DFT results

Task: estimate the r²SCAN+rVV10 result for Ni2Cr2Se5 in C2/m, No. 12.
Answer: energy above competing phases 19 meV/atom and cohesive energy 4.03 eV/atom

Q: What does r2SCAN meta-GGA give for the (3-1-21) LiSiBO4 surface in R3, No. 146?
A: The surface energy is 1.26 J/m2.

Task: estimate the r2SCAN meta-GGA result for Ti2MnFeRuCu in P4/nmm, No. 129.
Answer: formation energy -0.32 eV/atom

Task: estimate the r2SCAN meta-GGA result for BaCaGa4O8 in Imm2, No. 44.
Answer: magnetic moment 0.00 μB/atom

Q: What does r2SCAN meta-GGA give for Ti5Ge in C2/m?
A: The density is 5.21 g/cm³, the energy above competing phases is 81 meV/atom, the cohesive energy is 4.80 eV/atom and the states at Fermi level is 1.01 per eV per atom.

Task: estimate the r²SCAN+rVV10 result for CdIn2SiAs4 in I-42m.
Answer: volume 25.9 Å³/atom

Task: estimate the r2SCAN meta-GGA result for BaThZr2ON4 in P4/mmm.
Answer: volume 15.6 Å³/atom

Q: What does HSE06 hybrid DFT give for Li4AgTiSi2O9 in P4mm, No. 99?
A: The formation energy is -2.36 eV/atom.

Q: What does r²SCAN+rVV10 give for Mo3Te5 in P6_3/mmc, No. 194?
A: The magnetic moment is 0.00 μB/atom.

Task: estimate the HSE06 hybrid DFT result for ZnGaON in Pmc21.
Answer: theoretical least direct gap 1.82 eV

Q: What does r2SCAN meta-GGA give for CrNb2O3 in P4/mmm, No. 123?
A: The formation energy is -2.05 eV/atom.

Task: estimate the r²SCAN+rVV10 result for Ta2VBi in P4/mmm, No. 123 (no spin).
Answer: volume 19.9 Å³/atom